Computed values

[r2SCAN+rVV10] aniline adsorbed on bare NiAl(110), coverage 1.08 × 10¹⁴ cm⁻², molecular state: shortest bond from adsorbate N to surface Al = 2.16 Å, largest change in C-N bond length on adsorption = 0.043 Å, largest change in N-H bond length on adsorption = 0.010 Å
[rev-vdW-DF2] NO adsorbed on Al-terminated theta-CuAl2(001) (remark: some starts fell apart, so it may be short-lived): shortest bond from adsorbate N to surface Al = 1.86 Å, shortest bond from adsorbate O to surface Al = 1.79 Å, N-O bond length within the adsorbate = 1.47 Å
[r2SCAN+rVV10] N* on clean RuAl(110), coverage of 1.00 nm⁻²: shortest bond from adsorbate N to surface Al = 2.02 Å, shortest bond from adsorbate N to surface Ru = 1.84 Å
[r2SCAN+rVV10] tBuNH2 adsorbed on amorphous Al2O3 with 7.2 OH per nm², coverage 0.90 × 10¹⁴ cm⁻², molecular state (remark: one small patch, and a learned potential made the glass; the surface is metastable, as it has a lower form): shortest bond from adsorbate N to surface Al = 2.07 Å, largest change in C-N bond length on adsorption = 0.026 Å